Calculated properties

| compound | space group | system | method | remark | result |
|---|---|---|---|---|---|
| (101) surface of α-cristobalite SiO2 with 4.9 Q³ silanols/nm² | - | band of the bend of CH bonded to two C and Hf (the 5th highest in wavenumber of 6 such; 4 modes per cell) at the reacting site after the step O-H* + HfCp2Me2 → O-Hf(C5H5)2Me* + CH4, 1.6 nm² cell | GGA-PBEsol | not checked against measurements; the product may have lower forms; rough, from few k-points | in-plane IR intensity per cell (x + y) 46 km/mol |
| HCOOH adsorbed on Ir(211) precovered with 1.6 hfac per nm² | - | 1.82 nm² cell, hfac: hexafluoroacetylacetonate | rev-vdW-DF2 | - | total net Bader charge summed over the adsorbate atoms 0.06 e; change in work function due to adsorption -0.31 eV; highest harmonic wavenumber of the adsorbate 3049 cm^-1 |
| InGaZnO4 quenched into the amorphous state at 3 K ps⁻¹ | - | O atom (bonded to 1 In, 1 Ga and 2 Zn; 2.74 Å from the defect) at an O vacancy with one H 4.4 Å away (charge +1; as H on metal; the missing O was bonded to 2 Ga and 1 Zn; the metals nearest to the vacant site are Ga at 1.8 Å, Ga at 2.0 Å, Zn at 2.7 Å, Zn at 2.9 Å and Zn at 3.2 Å) | HSE06 on r²SCAN geometries | such values missed their lab check; a learned potential made the glass; the sign means little, as η is near 1 | nuclear quadrupole coupling constant C_Q of ¹⁷O 2.58 MHz |
| amorphous In-Zn-O with In:Zn = 1:5 | - | Zn atom (neighbours O at 1.96, 1.96, 2.02 and 2.04 Å; nearest metal Zn at 3.10 Å; 2.66 Å from the defect) at interstitial H (charge +1; as a hydroxyl; nearest metals Zn at 2.4 Å, Zn at 2.4 Å, Zn at 2.5 Å, Zn at 2.6 Å and Zn at 2.7 Å) | HSE06 ΔSCF on r²SCAN geometries | not checked against measurements; a learned potential made the glass; includes a lasting rearrangement of the glass; without the cell's charged background, about 0.2 eV higher per unit of positive charge | XPS chemical shift ΔEb of the Zn 2p level relative to its mean in the defect-free film -0.38 eV |
| m-HfO2 | - | iridium at an interstitial site (Ir_{i}), charge +2, spin 1/2, about Ci symmetry, nucleus: O with 4 Hf at 2.19 to 2.28 Å, 2.64 Å from the atom with the most spin, mean of 2 alike | PBEsol on HSE06 geometries | - | ¹⁷O Fermi contact term -45.9 MHz; anisotropic part b of the ¹⁷O hyperfine interaction (A∥ = a_iso + 2b) -15.3 MHz; local spin population from Voronoi analysis 0.105 electrons |
| HBr/Ge(100) at a coverage of 3.1 HBr per nm² (starting from the clean p(2×2) buckled-dimer surface) | - | recoil ejection of Br from the surface, kick along the outward normal to the Br atom, which has 1 Br-Ge bond to the surface and is outermost, 1.28 nm² cell at 0 K, one trajectory after a recoil of 3.901 eV | r²SCAN molecular dynamics | - | out-of-plane kinetic energy of the bromine atom at 18.39 fs 3.15 eV; out-of-plane kinetic energy of the bromine atom at 38.19 fs 2.19 eV; out-of-plane kinetic energy of the bromine atom at 62.39 fs 1.38 eV; out-of-plane kinetic energy of the bromine atom at 93.19 fs 0.81 eV; out-of-plane kinetic energy of the bromine atom at 132.79 fs 0.52 eV |
| amorphous Ga-Zn-O with Ga:Zn = 1:5 | - | O atom (bonded to 4 Zn at 1.92 to 2.08 Å), defect-free, quenched sample 5 | r²SCAN with semicore states | such values missed their lab check; a learned potential made the glass | nuclear quadrupole coupling constant C_Q of ¹⁷O 2.30 MHz |
| O-deficient, Ga-doped monoclinic Hf0.25Zr0.75O2 (P21/c), 6.25% of cation sites holding Ga and 1.56% of O sites empty for charge neutrality | - | stress-free, one quasi-random Zr23Hf7Ga2O63 cell | GGA-PBEsol | - | average clamped static dielectric constant 19.8; lowest eigenvalue of the clamped static dielectric tensor 16.7; second-largest principal static permittivity at constant strain 20.5; largest principal static dielectric constant at fixed strain 22.2 |
| amorphous In-Ga-Zn-O (In:Ga:Zn = 4:1:1) | - | O atom (bonded to 4 In; 3.76 Å from the defect) at an O vacancy (charge 0; the missing O was bonded to 3 In; nearest metals In at 1.7 Å, In at 2.1 Å, In at 2.5 Å, In at 3.1 Å and In at 3.1 Å) | LAK on r²SCAN geometries | such values missed their lab check; a learned potential made the glass; it may ionize in a larger cell | nuclear quadrupole coupling constant C_Q of ¹⁷O -2.27 MHz |
| gas-phase dissociation MoMeCl5 → MoMeCl4 + Cl | - | - | CCSD(T)//ωB97X-D3(BJ) | not checked against measurements; some of this molecule's thresholds have a large triples correction | bond dissociation energy at 0 K 1.36 eV |
| amorphous In-Zn oxide (In:Zn = 5:1) | - | O atom (neighbours In at 2.04 Å (which has 5 O), In at 2.12 Å (5 O), In at 2.27 Å (6 O), Zn at 2.35 Å (5 O); 2.58 Å from the defect) at an O vacancy (charge +2; the missing O was bonded to 3 In and 1 Zn; nearest metals Zn at 2.1 Å, In at 2.4 Å, In at 2.5 Å, In at 2.6 Å and In at 3.1 Å), 1 eV broadening, energy scale calibrated to ZnO's measured peak | r²SCAN with a full core hole | not checked against measurements; a learned potential made the glass | σ_peak (O K-edge absorption, 1st of 3 peaks) 1.08 Mb; σ_peak (O K-edge, 2nd of 3 peaks) 0.68 Mb; photoabsorption cross-section σ at the 3rd of 3 O K-edge peaks 0.62 Mb |
| bare Ru(0001) | - | band of the antisymmetric Ru-O stretch of O bonded to three Ru (2 modes per cell) at the reacting site after the step OMe* → O* + CH3* (earlier: OMe is adsorbed alone), 1.0 nm² cell | rev-vdW-DF2 | not checked against measurements; the product may have lower forms | infrared band strength per cell for out-of-plane polarisation 0.0 km/mol |
| BN | F-43m, #216 | lattice N atom given an initial recoil energy, bonded to 4 B, 184-atom cell at 0 K, kicked about 3° off [-1-1-1], 3° from pointing at a bonded neighbour, on a line that passes 0.1 Å from the B atom 1.6 Å ahead | r²SCAN molecular dynamics | - | greatest distance of the primary recoil atom from its original site for an initial kinetic energy of 11.9 eV 0.59 Å; greatest distance of the primary recoil atom from its original site for an initial kinetic energy of 17.2 eV 0.67 Å; greatest distance of the primary recoil atom from its original site for an initial kinetic energy of 20.6 eV 0.71 Å; greatest distance of the primary recoil atom from its original site for an initial kinetic energy of 24.8 eV 0.76 Å; greatest distance of the primary recoil atom from its original site for an initial kinetic energy of 27.1 eV 0.78 Å; greatest distance of the primary recoil atom from its original site for an initial kinetic energy of 29.7 eV 0.80 Å |
| RuSi | Pm-3m, #221 | Cu solute, rich limits set by the pure elements or spontaneous vacancies, ignoring other compounds | optB86b-vdW on r²SCAN geometries | not checked against measurements | activation energy for interstitial diffusion at equilibrium under Ru-rich conditions, referenced to the most stable site 6.46 eV; activation energy for interstitial diffusion at equilibrium under Si-rich conditions, referenced to the most stable site 5.86 eV |
| (000-1)-oriented 4H-SiC in which every outermost carbon atom carries one hydrogen atom | - | etch step (*Si)3CH + HCl(g) → (*Si)3CCl + H2(g) (HCl replacing H), 0.98 nm² cell | HSE06-D3(BJ)//r²SCAN+rVV10 with a CCSD(T) cluster correction | not checked against measurements; on the hexagonally stacked one of this polytype's two terraces | E_ads = E(surface + reactant) − E(surface) − E(reactant) -0.20 eV; ΣE(isolated products) − ΣE(isolated reactants) 0.67 eV; energy of the adsorbed products relative to the separated reactants 0.61 eV; desorption energy of the gas-phase product 0.07 eV |
| Si(100)(2×1) with two H atoms per dimer (one on each Si) | - | etch step (*Si)2(*SiH)Si• + Br2(g) → (*Si)2(*SiH)SiBr + Br(g) (the dangling bond taking Br from Br2), 1.18 nm² cell | RPBE//r²SCAN+rVV10 | r2SCAN+rVV10 missed its lab check on barriers; no saddle was found; semilocal DFT tends to lower or remove radicals' barriers | overall energy barrier (largest increase from any state to a subsequent one, including desorption) 0.24 eV |
| BaTiO3 in the perovskite structure with 1 Sr and 1 Hf substituting for Ba and Ti, respectively, per 8 f.u. | - | one quasi-random cell, stress-free, space group R3m, pseudocubic axes a ≤ b ≤ c | GGA-PBEsol | not checked against measurements; includes local shifts around the defects | mean Ti polar displacement ⟨ua⟩ 0.100 Å; average polar shift of Ti in the b direction 0.100 Å; mean polar displacement Δ_Ti along c 0.100 Å |
| initially bare diamond(100), with symmetric dimers (2×1), after adsorbing 7.9 HF per nm² | - | 1.01 nm² cell | r²SCAN+rVV10 | r2SCAN+rVV10's magnetism here may be an artefact; this method missed its lab check on level shifts | vacuum-level shift ΔE_vac from the unmodified surface, with the slab-interior potential as reference -0.28 eV |
| rhombohedral Bi2Te3 | R-3m | Be on Bi's site, with the pure elements as reservoirs | rev-vdW-DF2 with HSE06 band edges | not checked against measurements | formation energy (EF = Eg/2) 0.74 eV; energetically most favorable charge state, Fermi level halfway between VBM and CBM -1 e |
| rutile GeO2:Ta (P42/mnm) with Ta_Ge on 2.08% of Ge sites, 7.5×10²⁰ cm⁻³ | - | periodic array of neutral dopants, at the undoped r2SCAN lattice, no spin-orbit coupling | r²SCAN | the same calculation in HSE06 missed its lab check; dopant states pin the Fermi level, so the carrier count is an estimate | optical effective mass along the c axis (undoped host, rigid bands, same electron concentration) 0.281 m₀; Drude effective mass transverse to the c axis of the dopant-free host with the same number of electrons in rigid bands 0.356 m₀ |
| bilayer of BiTeCl (Te-Bi-Cl from the bottom) in AbC CbA stacking | - | sites lettered from the bottom, anions in capitals | optB86b-vdW | not checked against measurements; sensitive to the choice of valence shells | E_tot − E_tot(AbC AcB stacking) 88.87 meV per unit cell; interlayer separation measured between the facing planes of atoms 3.793 Å |
| β-Si3N4(0001) with 6.0 F and 6.0 NH per nm² | - | etch step (*N)2(*NH)SiF + HF(g) + H2O(g) → (*N)(*NH)SiF2 + *NH + H2O(g) (HF breaking the Si-N back bond (to *N), with H2O as the proton's relay), 1.50 nm² cell | r²SCAN+rVV10 | not checked against measurements | co-adsorption energy of the two reactant molecules (negative if bound) -1.06 eV; ΣE(isolated products) − ΣE(isolated reactants) 0.01 eV; reaction energy from separated reactants to separated products at the most favorable site found -0.34 eV; energy of the adsorbed products relative to the separated reactants -0.46 eV |
| ordered AlSb0.5As0.5 | P-4m2, #115 | fluorine substitutional on arsenic (FAs), an ordered alloy | DD-RSH-CAM | a further charge may be stable | maximum stable charge state 2 e; minimum stable charge state 0.00 e |
| O vacancy with added H near the amorphous HfO2/amorphous SiO2 interface | - | 5.5 Å into the amorphous SiO2 from interface 1 | HSE | one site in one model | net spin polarization N↑ − N↓ in charge state +1 0.00 Bohr magnetons; shortest bond length of the H atom, to Si, charge state +1 1.449 Å; intrinsic atomic orbital (IAO) partial charge of H in charge state +1 -0.13 e |
| amorphous In-Ga-Zn-O (In:Ga:Zn = 3:2:1) | - | O atom (of those within 4 Å) whose 1s level changes most at an O vacancy (charge +2) | r²SCAN | such values missed their lab check; a learned potential made the glass; some sites aren't minima in HSE06; some sites include a lasting rearrangement of the glass | magnitude of the ¹⁷O quadrupole coupling constant C_Q (e²qQ/h), mean of 3 sites bonded to 3 In 4.81 MHz; site-averaged magnitude of C_Q for ¹⁷O coordinated to 3 In and 1 Ga (4 sites) 2.74 MHz; magnitude of the ¹⁷O quadrupole coupling constant C_Q (e²qQ/h), mean of 3 sites bonded to 4 In 3.20 MHz; site-averaged magnitude of C_Q for ¹⁷O coordinated to 1 In and 2 Ga (3 sites) 6.11 MHz; mean abs(C_Q) of ¹⁷O over 5 sites coordinated by 1 In, 1 Ga and 1 Zn 4.68 MHz; mean abs(C_Q) of ¹⁷O over 3 sites coordinated by 1 In, 1 Ga and 2 Zn 3.35 MHz |
| formation of CH3* and SiH3* from SiH3CH3* on the Si-terminated (10-12) face of TaSi2 precoated with silicon at 11.8 at./nm² | - | 1.53 nm² cell | RPBE//rev-vdW-DF2 | the reactant is unbound in this method, so this means little | intrinsic activation energy of the surface step, from the adsorbed reactant 1.52 eV |
| homogeneous gas reaction in which TaI5 and SiCl4 swap ligands to yield TaClI4 and SiCl3I | - | - | PW6B95-D3(BJ)//ωB97X-D3(BJ) | not checked against measurements | enthalpy change of the reaction at 298 K 7.0 kJ mol⁻¹ |
| freestanding (100)-oriented ZrO2 thin film 6 cation layers thick, cut from the ferroelectric orthorhombic Pca2_1 phase | - | polar axis c, 1×2 cell, bare, doped with 1 La for Zr and 1 F for O per 51 Å² cell, dopants in the outermost cation layer | r²SCAN on r²SCAN+rVV10 geometries | the same calculation in r2SCAN+rVV10 missed its lab check; the doped film is only metastable | energy of segregation from the slab's innermost layers (negative when energetically favourable) -2.054 eV per La |
| the gas-phase protolysis Al(N(CH3)2)3 + N2H4 → Al(N(CH3)2)2(NH2NH) + HN(CH3)2 | - | - | ωB97X-D3(BJ) | - | d(Al-N) for the reacting bond of reactant 1 1.78 Å; Mayer bond order of the first reactant's reacting aluminum–nitrogen bond 1.11; Al Hirshfeld charge (first reactant) 0.58 e; r(H-N) for the reacting bond of reactant 2 1.02 Å; MBO(H–N) for the reacting bond in the second reactant 0.99 |
| the reaction CF2O* → CFO* + F* on Rh(100) | - | - | rev-vdW-DF2 | - | d(C–F) at the transition state for the bond being cleaved 1.79 Å; ν_imag of the transition state (magnitude, slab frozen) 263 cm^-1; net Bader charge on the adsorbate in the activated complex -0.86 e; ZPVE correction to the forward barrier height -0.03 eV |
| amorphous In-Ga-Zn-O (In:Ga:Zn = 2:1:3) | - | O atom (bonded to 2 In and 2 Zn at 1.96 to 2.25 Å), defect-free, quenched sample 3 | r²SCAN with semicore states | such values missed their lab check; a learned potential made the glass | nuclear quadrupole coupling constant C_Q of ¹⁷O 2.73 MHz |
| reaction Si(CH3)(N(C(CH3)(NCH3))(CH3))* → Me-amd* + SiCH3* on Co(0001) | - | Me-amd: N,N'-dimethylacetamidinate | harmonic transition-state theory on RPBE//rev-vdW-DF2 | - | log10 of the forward rate constant in s⁻¹ at 200 °C 10.7; log10 of the forward rate constant in s⁻¹ at 300 °C 11.1; log10 of the forward rate constant in s⁻¹ at 400 °C 11.4; log10 of the backward rate constant in site⁻¹ s⁻¹ at 300 °C and unit coverages 8.2 |